First-principles data

| crystal | case | method | remark | length of the shortest adsorbate-to-surface N-Ru bond [angstrom] | maximum adsorption-induced N–H bond length change [angstrom] |
|---|---|---|---|---|---|
| NH adsorbed on Ru(0001) bearing a monolayer H overlayer in fcc hollows | adsorbed without dissociation, 0.99/nm² | r2SCAN+rVV10 | at best metastable, as a reacted form is lower in r2SCAN+rVV10; a bond of the surface opens | 2.00 | -0.025 |